Computed values

| crystal | symmetry | system | functional | remark | result |
|---|---|---|---|---|---|
| Cd single atom + V_S(top) in free-standing 1T-HfS$_{2}$ monolayer | - | where it lands from above | r²SCAN+rVV10 | this method missed its lab check | vertical displacement from the sheet midplane, upward positive 1.97 Å |
| clean GaN(10$\bar{1}$0) | - | ordered monolayer of the carboxylic acid C3H6O2 (R-COOH → RCOO* + H*, R = ethyl, H* on a surface anion) | rev-vdW-DF2 | not checked against measurements; a small difference, which magnifies errors | differential reaction energy per molecule from 2.43 to 3.04 molecules/nm² (negative = favorable) -3.5 eV; differential reaction energy per molecule from 3.04 to 4.06 molecules/nm² (negative = favorable) -2.3 eV |
| zinc oxide | - | Tc incorporated on the Zn sublattice, charge +1, spin 2, about Cs symmetry, nucleus: Tc with 5 O at 2.05 to 2.19 Å, part of the defect and with the most spin | HSE06 | - | integrated spin magnetization in the atom's Voronoi volume 3.255 electrons; s-projected spin magnetization within the atom's PAW sphere 0.016 electrons; N$_{p}$↑ − N$_{p}$↓ in the atom's PAW sphere 0.027 electrons; d-orbital spin population in the atom's PAW sphere 2.915 electrons; f component of the site's PAW-sphere spin magnetisation 0.002 electrons |
| amorphous In-Ga-Zn oxide (In:Ga:Zn = 1:4:1) | - | O atom (bonded to 3 Ga; 2.68 Å from the defect) (the higher in coupling of 2 such) at an O vacancy holding one H (charge +1; as H on metal; the missing O was bonded to 1 In and 2 Ga; nearest metals Ga at 1.8 Å, Ga at 1.9 Å, In at 2.4 Å, Ga at 3.2 Å and Ga at 3.5 Å) | r²SCAN | such values missed their lab check; a learned potential made the glass | ¹⁷O NMR quadrupolar coupling parameter C_Q 6.06 MHz; asymmetry parameter of the nuclear quadrupole interaction 0.11 |
| strontium-doped Hf$_{0.5}$Zr$_{0.5}$O$_{2}$ in the polar Pca2_1 phase, Sr on 6.25% of cation sites with compensating V_O on 3.12% of O sites | - | (111) film at 0% biaxial strain, one quasi-random Hf15Zr15Sr2O62 cell, uniform polarization reversal with oxygen crossing the cation planes, through Pbcm | HSE06 on r²SCAN+rVV10 geometries | - | calculated band gap (at the transition state) 4.98 eV |
| germanium | - | defect pair of substitutional C and substitutional S, at the measured lattice, charge +1, spin 1/2, about C3v symmetry, nucleus: Ge with 4 Ge at 2.44 to 2.46 Å, 3.52 Å from the atom with the most spin, mean of 3 alike | r²SCAN on HSE06 geometries | the isotropic part lacks core polarization | isotropic ⁷³Ge hyperfine constant -14.0 MHz; uniaxial part (A∥ − A$_{iso}$)/2 of the Ge-73 hyperfine tensor -2.37 MHz |
| Ta$_{2}$AlC | P6$_{3}$/mmc | Mg incorporated on the Ta sublattice | r²SCAN | not checked against measurements | solution energy of Mg relative to bulk Mg and bulk Ta 1.50 eV |
| one P atom on suspended 1H-WSe$_{2}$ monolayer with a closest-spaced top–bottom pair of Se vacancies | - | where it lands | r²SCAN+rVV10 | - | harmonic wavenumber ν̃ of the highest-frequency guest mode (rigid membrane) 377 cm⁻¹; 2nd highest guest harmonic frequency in the rigid-sheet approximation 376 cm⁻¹; 3rd largest harmonic wavenumber from the guest-only partial Hessian (sheet fixed) 370 cm⁻¹ |
| gaseous Mo(C2H4)(CO) | - | name: carbonyl(ethylene)molybdenum | binary-encounter-Bethe (BEB) theory on Hartree-Fock orbitals with an ωB97M-V threshold | not checked against measurements; a ground state's spin is unsure | total cross section for ionization by electron impact at 8 eV 0.309 Å²; total cross section for ionization by electron impact at 10 eV 1.05 Å² |
| slab model of the orthorhombic Pca21 Hf$_{0.5}$Zr$_{0.5}$O$_{2}$ (010) surface (free-standing, 6 cation layers) | - | polar axis c, Hf and Zr in alternate planes, 2×1 cell, bare, doped with 1 Ge for Hf per 53 Å² cell, dopants in the middle layers | one-shot HSE06 on r²SCAN+rVV10 orbitals and geometries | not checked against measurements; the k-mesh can miss a band edge | ionisation energy on the higher-vacuum-level side 8.91 eV; depth of the valence band maximum below the lower of the two surface vacuum levels 8.67 eV; χ (face with higher E$_{vac}$) 3.95 eV; lower-vacuum-level-side electron affinity 3.71 eV; calculated band gap (counting any surface states) 4.97 eV |
| ZrAl | Cmcm | defect pair of C in an interstitial position and a vacant Zr site | PBEsol | not checked against measurements; only metastable, as the same atoms are lower as a pair | defect formation energy relative to the lowest-energy C site at the Zr-rich limit where a native defect becomes spontaneous 4.03 eV; defect formation energy relative to the lowest-energy C site at the Al-rich limit where a native defect becomes spontaneous 2.89 eV; E$_{f}$ − E$_{f}$,min for C sites at mid-range chemical potentials 3.46 eV |
| La_Hf–V_O pair at the 180° domain wall lying in the (110) plane of the polar o-phase (Pca2₁) of Hf$_{0.5}$Zr$_{0.5}$O$_{2}$ | - | with the tetragonal pattern reversed and the polar layers in register, cations ordered in planes that alternate along c, charge +1, defect at (0, 0, 0) and (0.25, -0.25, -0.25) of the non-polar parent's cell, 3-fold O site, one defect per 74 Å² of wall | PBEsol on r²SCAN+rVV10 geometries | not checked against measurements; the defect changes its form as the wall passes; uncorrected for its images' field, which can attract the wall | magnitude of the energy change of the defect from one domain to the other 0.220 eV |
| α-alumina | R$\bar{3}$c | defect pair of La incorporated on the Al sublattice and Si incorporated on the Al sublattice, charge 0, spin 1/2, about C1 symmetry, nucleus: Al with 6 O at 1.71 to 2.05 Å, 3.91 Å from the atom with the most spin | PBEsol on HSE06 geometries | this charge is never the stable one; the isotropic part lacks core polarization | a$_{iso}$(²⁷Al) 56.7 MHz; ²⁷Al dipolar hyperfine coupling b (A$_{∥}$ = a$_{iso}$ + 2b) 2.53 MHz |
| a-In-Zn-O (cation ratio In:Zn = 2:1) | - | O atom (bonded to 4 In; 2.75 Å from the defect) at interstitial H (charge -1; as H on metal; nearest metals In at 1.9 Å, In at 2.0 Å, In at 2.2 Å, In at 3.0 Å and Zn at 3.3 Å) | r²SCAN | such values missed their lab check; a learned potential made the glass; usually not the lowest form at this charge; includes a lasting rearrangement of the glass | ¹⁷O NMR quadrupolar coupling parameter C_Q 1.84 MHz; asymmetry parameter of the nuclear quadrupole interaction 0.38 |
| rock-salt PbSe | Fm-3m | interstitial Ar, with the pure elements as reservoirs | HSE06 | a lower state may be missing; not checked against measurements | formation energy (E$_{F}$ = E$_{g}$/2) 3.33 eV; most stable charge state with the Fermi level at midgap 0.00 e; defect formation energy of the 0 charge state for E$_{F}$ at the valence band edge 3.33 eV |
| hydroxylated monoclinic HfO$_{2}$($\bar{1}$11) surface with terminal and bridging OH densities of 2.3 and 2.3 nm⁻², respectively | - | reaction O-H* + SiH2(NEt2)2 → O-SiH2(NEt2)* + HNEt2 (first ligand exchange), 1.31 nm² cell | RPBE//r²SCAN+rVV10 | r2SCAN+rVV10 missed its lab check on barriers; a barrierless path may exist; a higher saddle may lie on the way; a lower path may exist; the reference surface relaxed to a lower form | energy barrier from a local minimum to a saddle point, largest along the path 0.55 eV |
| perovskite BaZrO$_{3}$ with 1 Ba replaced by Na and 1 O by F in a supercell of 8 formula units | - | lowest arrangement found, stress-free, space group Amm2, pseudocubic axes a ≤ b ≤ c, single domain at 0 K and fixed strain | LDA | the same calculation in r2SCAN+rVV10 missed its lab check; a very soft mode makes the permittivity uncertain along one axis; its symmetry isn't settled | lower bound on the mean static permittivity 55; lower bound on the static permittivity along a 59; lower bound on the static permittivity along b 59; c-axis static dielectric constant 48.8 |
| amorphous indium gallium zinc oxide with an atomic ratio of In:Ga:Zn = 3:1:1 | - | In atom (bonded to 5 O; to 6 O without the defect; 2.47 Å from the defect) at an O vacancy (charge +2; the missing O was bonded to 3 In and 1 Zn; nearest metals In at 2.5 Å, In at 2.6 Å, Zn at 2.7 Å, In at 2.9 Å and In at 3.4 Å) | r²SCAN | not checked against measurements; a learned potential made the glass; without the cell's charged background, about 0.2 eV higher per unit of positive charge; with the core hole its sign may differ | In 1s XPS binding energy shift (initial-state approximation) referenced to the mean of all In sites in the defect-free film 0.61 eV; In 1s binding energy shift in the initial-state approximation, relative to the same atom without the defect 0.44 eV |
| cleavage of the Al–N bond by aqueous OH⁻ in the Al(NH$_{2}$)$_{2}$(NH$_{3}$)-NHAl(NH$_{2}$)$_{2}$(NH$_{3}$) cluster model of AlN | - | 3 further explicit waters, etchant at 1 mol/L, hydrolysis | PBE0-D3(BJ)/SMD//B3LYP-D4 | this method missed its lab check; the change with temperature is unreliable; a structure keeps a stray imaginary mode; the metal has fewer neighbors than in many solids, so may react far more easily than its film; the metal may hold too few waters; ωB97M-V's barriers on metals are below measured ones; forms with a further bridge, which can be much lower, were left out | log10 of the Eyring rate constant per bond (s⁻¹) at 80 °C and 1 M etchant 7.7 |
| amorphous In-Zn oxide (In:Zn = 1:3) | - | O atom (bonded to 4 Zn; 3.16 Å from the defect) at an O vacancy with one H 4.1 Å away (charge -1; as H on metal; the missing O was bonded to 1 In and 3 Zn; the metals nearest to the vacant site are In at 1.4 Å, Zn at 1.8 Å, Zn at 2.1 Å, Zn at 2.7 Å and Zn at 3.3 Å) | HSE06 on r²SCAN geometries | such values missed their lab check; a learned potential made the glass; it may ionize in a larger cell; metals trap two of the electrons, and in HSE06 such forms are almost never as stable as charge +1 | ¹⁷O NMR quadrupolar coupling parameter C_Q 1.94 MHz |
| 6L WS$_{2}$ stack with AbA BcB CaC BcB CaC AbA stacking | - | sites lettered from the bottom, anions in capitals | optB86b-vdW | not checked against measurements | calculated band gap 1.08 eV |
| clean Si(001)-2×1 | - | reaction SiH2Cl2(g) → SiHCl2* + H* (dissociative adsorption; SiHCl2 goes to the Sb atom and H to the Si atom) at the two atoms of one dimer (bare Si and bare Sb), 2.36 nm² cell | rev-vdW-DF2//r²SCAN+rVV10 | not checked against measurements; a bare dimer is flat rather than buckled in some state | ΔE$_{ads}$ before reaction (negative if bound) -0.49 eV; best-site reaction energy, separated reactants to product (best of the sites found) -0.75 eV |
| pristine W(110) | - | one impact of a neutral 25 eV H atom, incident along the normal, on a line that passes 0.87 Å from W at the top and 0.84 Å from W 2.1 Å below the top, slab at 0 K, depths below the host's highest atom, negative above it | r²SCAN molecular dynamics | one trajectory, not a mean; leaves out the loss to the electrons, which may be larger | distance from the impinging particle to its closest neighbor after 55.2 fs of simulation time 2.76 Å |
| NbAs | I41md | free-standing 0.68 nm thick (112) film, 6 atomic layers, unlike faces with the top one Nb-terminated, with 3.2 N atoms/nm² adsorbed in an ordered layer on the top face | r²SCAN | not checked against measurements; magnetic here, unlike the bulk, perhaps spuriously | nitrogen adsorption energy ΔE$_{ads}$ per adatom (referenced to ½ N$_{2}$, negative if favorable, without zero-point correction) -1.15 eV |
| dangling bond on a silicon atom with two nitrogen and one oxygen nearest neighbors, in the vicinity of the Si$_{4}$O$_{5}$N$_{2}$/Si(001) interface | - | 4.1 Å into the amorphous Si4O5N2 from interface 1, total charge 0, reaction: Si-H + HCl → Si-Cl + H2 | r²SCAN+rVV10 | one path at one site in one model; not checked against measurements | energy of the reaction's starting structure, taking the isolated uncharged passivated site plus HCl in vacuum as zero 0.10 eV; energy of the activated complex (ref. charge-neutral passivated site alone and free HCl) 0.74 eV; ΔE of the final state (reference: passivated site alone at q = 0 and free HCl) 0.10 eV; asymptotic reaction energy (separated reactants to separated products) 0.20 eV |
| Si-H bond oxidation by H$_{2}$O$_{2}$ together with NH$_{3}$ in water, with the Si(OSiH$_{3}$)(SiH$_{3}$)$_{2}$-H cluster representing silicon's native oxide | - | 3 further explicit waters, etchant at 1 mol/L, its parts already together, multistep oxidation | ωB97M-V/SMD//B3LYP-D4 | this method missed its lab check; probably too high, as this functional overestimates saddles with a long O-O bond | Gibbs free energy barrier at 25 °C (largest rise from the reactants or any preceding minimum) 82.5 kJ/mol; log10 of the Eyring rate constant per bond (s⁻¹) at 25 °C and 1 M preassociated etchant -1.7 |
| hydroxylated (101) face of α-cristobalite SiO$_{2}$ with 4.9 OH nm⁻² present as single silanols | - | gain peak (mostly the O-H stretch of OH bonded to Si) in the infrared difference spectrum (after less before, reacting groups only, field normal to the surface, 20 cm-1 line width) of the step O-SiMe3* + SiCl4 → O-SiCl3* + SiMe3Cl (earlier: SiMe3(NMe2) binds at O-H and loses NMe2 as HNMe2), 1.6 nm² cell | r²SCAN+rVV10 | such values missed their lab check in r2SCAN+rVV10; the product may have lower forms | harmonic frequency ω 3838 cm⁻¹ |
| gold interstitial in amorphous SiO$_{2}$ | - | charge +3, Fermi level at mid-gap, mean over cells' lowest sites | r²SCAN+rVV10 on r²SCAN geometries | not checked against measurements; a learned potential made the glass; charge or spin leaves the guest in some cells; an electronic state is unsure | heat of solution relative to bulk Au 11.09 eV; incorporation energy relative to an isolated Au atom 7.27 eV |
| Se-substituted GaSb (F-43m, Sb-site dopant fraction 6.25%, dopant concentration 1.1×10²¹ cm⁻³) | - | periodic array of neutral dopants, at the undoped r2SCAN+rVV10 lattice, no spin-orbit coupling | HSE06 on r²SCAN geometries | this method missed its lab check | calculated band gap change of the undoped host at the same electron concentration in a jellium background -0.010 eV |
| otherwise clean Si(001)-2×1, strained by −1.5% in its plane | - | reaction SiH3* → SiH2* + H* (decomposition of an adsorbed fragment; the group's H moves to a surface Si atom that is three or more bonds from its site, and its Si atom bonds to a surface Si atom that is two bonds from its site) at the two atoms of one dimer (Si-SiH3 and Si-H), 2.29 nm² cell | HSE06-D3(BJ)//r²SCAN+rVV10 | not checked against measurements; a bare dimer is flat rather than buckled in some state | reaction energy, E(products) − E(reactants) -0.57 eV; ΔE$_{r}$ to the product at the lowest-energy site found -0.88 eV |
| cleavage of the Ta–O bond by aqueous HF$_{2}$⁻ in the TaO(OH)$_{2}$-OTaO(OH)$_{2}$ cluster model of Ta$_{2}$O$_{5}$ | - | 2 further explicit waters, etchant at 1 mol/L, a path on which the metal first binds the new group | LC-ωPBE-D3(BJ)/SMD//B3LYP-D4 | this method missed its lab check; the metal has fewer neighbors than in many solids, so may react far more easily than its film; the metal may hold too few waters; ωB97M-V's barriers on metals are below measured ones; forms with a further bridge, which can be much lower, were left out | Gibbs free energy barrier at 25 °C (largest rise from the reactants or any preceding minimum) 72.6 kJ/mol; log10 of the Eyring rate constant per bond (s⁻¹) at 25 °C and 1 M etchant 0.1 |
| amorphous indium gallium zinc oxide with an atomic ratio of In:Ga:Zn = 4:1:1 | - | In atom (neighbours O at 2.03, 2.19, 2.24, 2.31 and 2.39 Å; nearest metal Ga at 3.26 Å; 1.79 Å from the defect) at an O vacancy with one H 4.0 Å away (charge 0; as H on metal; the missing O was bonded to 3 In and 1 Ga; the metals nearest to the vacant site are In at 1.8 Å, In at 1.9 Å, In at 2.5 Å, In at 3.3 Å and In at 3.4 Å) | HSE06 on r²SCAN geometries | not checked against measurements; a learned potential made the glass; it may ionize in a larger cell; this method's Ga and In couplings were 30 to 70% too small in two measured radicals; the isotropic part lacks core polarization; this form is never the stable one in HSE06 | ¹¹⁵In Fermi contact hyperfine coupling 1711 MHz; weakest principal hyperfine coupling to the indium-115 nucleus 1660 MHz; second-strongest principal hyperfine coupling to the indium-115 nucleus 1665 MHz; A$_{max}$(¹¹⁵In) (hyperfine principal value of largest magnitude) 1809 MHz |